In3AlP2Sb2 in P-4m2 | mBEEF | average electron effective mass: 0.05 m₀
CsKInBi in R3m, at a pressure of 0.5 GPa | r²SCAN | average electron effective mass: 0.43 m₀
orthorhombic benzene (C6H6) | r2SCAN+rVV10 | average electron effective mass: 1.61 m₀
ordered Al0.125In0.375Ga0.5As0.75Sb0.25 in Pm | MGGAC | average electron effective mass: 0.10 m₀
ordered Cs0.5Rb0.5CaSb in P4mm | HSE | average electron effective mass: 0.23 m₀
Ti4Co3IrSb4 in P-43m | r²SCAN | average electron effective mass: 1.71 m₀
ZrSSe in P6_3mc | TASK | average electron effective mass: 0.74 m₀
ZrGe2Si3N8 in Pm | r²SCAN | average electron effective mass: 0.61 m₀
ordered LiMg0.5Zn0.5F3 in P4/mmm | rev-vdW-DF2 | average electron effective mass: 0.61 m₀
Rb3MnO4 in I-42m | r²SCAN | average electron effective mass: 2.32 m₀
CoCu3C6N6 in P-31m | MS1 | average electron effective mass: 2.16 m₀
Rb2LiAsF6 in Fm-3m | AM05 (remark: doubtful) | average electron effective mass: 1.45 m₀
ordered Cs0.5Rb0.5MgSb0.75As0.25 in I4mm, with the lattice vectors of Cs2K2Mg4Sb3As | HSE | average electron effective mass: 0.22 m₀
ordered Cs0.25Rb0.25K0.5CaBi in I4mm | GGA-PBEsol | average electron effective mass: 0.16 m₀
Sb4N6S in Pnnm | GGA-PBEsol | average electron effective mass: 0.30 m₀
ordered InSe0.5S0.5 in P-6m2 | DFT-LDA | average electron effective mass: 0.09 m₀
ordered Ga0.75Al0.25Se0.625S0.375 in P3m1, (0001) plane strained biaxially by +3% | r2SCAN+D3(BJ) (remark: doubtful) | average electron effective mass: 0.60 m₀
ordered Mg0.5Cd0.5Se in P-4m2, with the lattice vectors of MgCdS2 | r²SCAN | average electron effective mass: 0.18 m₀
ordered Al0.5In0.5Te0.5S2.5 in P1 | r²SCAN | average electron effective mass: 0.83 m₀
ZnTe in F-43m, +2.25% shear strain between [110] and [001] | GLLB-SC | average electron effective mass: 0.09 m₀ [expt.: unstrained ZnTe (cubic, F-43m): electron mass 0.122 m_e]
KYbBr3 in Pm-3m | GAM | average electron effective mass: 0.37 m₀
C6H5I2N in P2_12_12_1 | PBEsol+D3 | average electron effective mass: 1.71 m₀
InGa6P7 in I-4m2, (110) plane strained biaxially by +2% | GGA-PBEsol (remark: doubtful) | average electron effective mass: 0.31 m₀
MgCd2Te3 in Cc, uniaxially strained by +1% along [010] | DFT-LDA | average electron effective mass: 0.09 m₀
C22H8S6 in P-1, at a pressure of 0.5 GPa | EV93 (remark: doubtful) | average electron effective mass: 8.74 m₀
K2SiBr6 in I4/m | HSEsol | average electron effective mass: 0.49 m₀
RbLi2SbCl6 in R-3 | HSE | average electron effective mass: 1.00 m₀
ScSbLa2O6 in R3 | GGA-PBEsol (remark: doubtful) | average electron effective mass: 2.98 m₀
Na4SeO5 in I4 | DFT-LDA | average electron effective mass: 0.49 m₀
Cd2HgS2Te in Imm2 | r²SCAN | average electron effective mass: 0.08 m₀
HfAl2F8 in C2/m, with the lattice vectors of HfGa2F8 | GGA-PBEsol (remark: doubtful) | average electron effective mass: 2.48 m₀
low cristobalite (silica) | MVS | average electron effective mass: 0.55 m₀ [expt.: SiO2 (amorphous): electron mass 0.5 m_e (film, tunnelling effective mass, thermally grown thin oxide, Fowler-Nordheim tunnelling)]